First-principles data

Task: estimate the DFT-HSE06 result for a (11-20)-oriented surface of Nb₄AlGeC₂ (#187) (film 6.3 angstroms in thickness).
Answer: WF 3.75 eV

Task: estimate the BLYP result for a (101)-oriented surface of CsCo₂S₂ (#139) (film 7.1 angstroms in thickness) (remark: doubtful).
Answer: WF 3.43 eV